DFT results

bare cubic TaN(100), distorted, reaction Hf(NMe2)4 → C8H23HfN4* + H* (by C-H scission, on the surface's metal atoms; Hf(NMe2)4 = tetrakis(dimethylamido)hafnium) at a full inhibitor layer of (dimethylamino)trimethylsilane (bound by SiMe3(NMe2) → SiC5H14N* + ½ H2; 1.9 per nm²), 1.54 nm² cell by r2SCAN+rVV10 (remark: its electronic state is in doubt; the ideal slab's distortion is peculiar to this cell) -> Bader partial charge on the reacting Ta atom in the transition-state structure 1.84 e, Bader partial charge on the reacting C atom in the transition-state structure 0.17 e, Bader partial charge on the reacting H atom in the transition-state structure -0.19 e